When the (110) facet of CrB₄ (Immm, no. 71) (4.9 Å thick) is calculated with PBEsol (remark: doubtful), the mean nearest-neighbour (NN) spacing is 1.749 Å, the distance between the top and bottom atomic planes of the slab is 3.117 Å and the minimum atomic pair distance r_min is 1.644 Å.
When TaTiHf₄Nb₂Si₈ (Cmmm, no. 65) is calculated with r2SCAN, the mean interatomic distance between tantalum and its 4 nearest neighbouring atoms is 2.608 Å.
When the (010) surface of HfTiO4 (P21/m) (3.6 Å film) is calculated with HSEsol (remark: doubtful: the cells may differ in a second way, such as a distortion that only some of them made, so their differences needn't come from the stated change), the electron affinity is 3.63 eV.
We ran PBEsol on the (110) facet of zinc-blende GaN (8.0 Å thick) (remark: doubtful: it includes the strain energy of another functional's geometry) and found that its surface energy is 2.02 J m-2.
We ran LDA on a 2D form of epsilon-MoO₃ (number of layers: 2) and found that its electron affinity is 7.12 eV. Experiment gives MoO3 (Pnma) an electron affinity of 6.4 eV.
We ran PET-OMAD-S (machine-learned potential) on the (100) surface of IrSbS (Pmn21) (9.6 Å film) and found that its surface energy is 1.45 J m-2.
We ran PBEsol on the O_N defect (site 2 of 2) in β-Si₃N₄ (P6₃/m, no. 176) (substituted fraction x = 1/16) (remark: doubtful) and found that its net μ_spin per cell is 0.098 μB and its largest atomic spin magnetic moment is 0.009 μB.
We ran PBE on the (010) facet of FeAsCl (Pmn2₁, no. 31) (11.4 Å thick) (remark: doubtful) and found that its electron affinity is 4.66 eV.
We ran LDA on a (0001) film of LiNbO3 (about 9 Å thick) and found that its cell parameter a is 5.148 Å, its mean nearest-neighbour (NN) spacing is 1.904 Å and its thickness between the outermost atoms is 7.598 Å.
When the (110) surface of rutile SnO2 (P42/mnm) (6.7 Å film) is calculated with SCAN (remark: doubtful: it includes the strain energy of another functional's geometry), the surface energy is 1.26 J m-2.
We ran LDA on a sheet of MoPBr (P63mc) (1 layer) (remark: doubtful: it includes the strain energy of another functional's geometry) and found that its enthalpy of formation is -0.29 eV per atom.
When a 2D form of ordered GaTe₀.₅Se₀.₅ (P6₃mc, no. 186) (1-layer-thick film) is calculated with PBE+D3 (remark: doubtful), the electron affinity is 3.80 eV.